AgInSn5 in P4/mmm by GGA-PBEsol => E_form 0.07 eV/atom
wurtzite aluminum monophosphide in P6_3mc, No. 186, under biaxial strain of -2.25% in the (0001) plane by GGA-PBEsol (remark: without LO-TO splitting) => highest phonon wavenumber at q = 0 (without LO–TO splitting) 452 cm⁻¹
CHI3 in P6_3, No. 173, P = 3 GPa by rVV10 => mean atomic volume 24.9 A^3/atom
C6H6S6 in P2_1/c, No. 14 by r2SCAN+SOC => electron effective mass m* 1.49 m0
Ca2WInO6 in Fm-3m, at 8 GPa by GGA-PBEsol (remark: doubtful: the average over energy may be far from the value at the Fermi level itself, and can even change the other way) => density of states N(E) averaged over approximately E_F ± 0.2 eV 0.692 states/eV per atom
Ru3B2 in Imma, No. 74 by GGA-PBEsol => mean atomic volume 11.1 A^3/atom
Co5Cu3 in R-3m, No. 166, +2.25% biaxial (0001) strain at constant perpendicular cell length by r²SCAN => density of states N(E) averaged over approximately E_F ± 0.2 eV 0.699 states/eV per atom, spin polarisation near the Fermi level -58.78 %, highest spin magnetic moment among all atomic sites 1.947 Bohr magnetons
Sn3Hg3Se2Te4 in C2/m, No. 12, 50% unlike-species pairs, C2/m ordering by PET-OMAD-S (machine-learned potential) (remark: without LO-TO splitting) => highest phonon wavenumber at q = 0 (without LO–TO splitting) 134 cm⁻¹
LaAu2Li2 in I4/mmm, No. 139 by r²SCAN => density of states N(E) averaged over approximately E_F ± 0.2 eV 0.454 states/eV per atom
MgAlInHfO6 in R3, No. 146 by MACE-MPA-0 (machine-learned potential) => bulk modulus B 168 GPa
Sc2N3 in P-3m1, No. 164, using the U2N3 cell parameters by LDA => density of states N(E) averaged over approximately E_F ± 0.2 eV 1.053 states/eV per atom
YTa4Mn5 in P4/mmm, No. 123, using the YHf4Mn5 cell parameters by r²SCAN => computed energy band gap 0.00 eV